Calculated properties

## Zn₂Mg₂TeSe₃ (R3m, #160)
r²SCAN+SOC results
remark: doubtful: it includes the strain energy of another functional's geometry
formation energy: -1.00 eV per atom

## AlIn₂As₂Sb (Imm2, #44)
PBE results
remark: without LO-TO splitting
highest zone-center phonon: 320 cm⁻¹

## MoSnS₂Se₂ (P3m1, #156), S_Mo× defect (site 1 of 2), 36-atom host supercell, chemical potentials taken from the elemental phases
optB88-vdW results
remark: doubtful: it includes the strain energy of another functional's geometry
formation energy: 4.31 eV

## B2 RuAl (Pm-3m), (110) surface, 8.5 Å film
PBE results
density of states within about 0.2 eV of the Fermi level: 0.875 states/eV per atom

## K3NaGa6 (I4mm)
PBE results
remark: doubtful
electron effective mass: 0.23 electron masses

## HfZrO4 (C2/m), Sb substituting for Zr, 25% Sb
r²SCAN+D3(BJ) results
net spin moment of the cell: 1 μB
largest spin moment on one atom: 0.159 μB

## GaSb (I-4m2, #119)
PBEsol results
lattice constant a: 5.440 Å
lattice constant c: 3.085 Å
density: 6.966 g/cm³
mean distance to the nearest neighbour: 2.827 Å
shortest distance between two atoms: 2.827 Å
measured: GaSb (zincblende, F-43m): density 5610 kg/m³ (298 K)

## Cr₂NiMgO₈ (C2/m, #12)
PBE+U results
electron effective mass: 2.06 electron masses